Simulation summary

Calculations on Ni₄ZrHf₂Si₄ (Immm) (uniaxial strain ∥ [001]: +2%) with r2SCAN meta-GGA yield a volume of 14.1 Å³/atom.
With evGW0@r2SCAN, we obtain for NbCsI₅Cl (P1) (cell parameters taken from RbNbI₅Cl) a calculated band gap of 1.85 eV.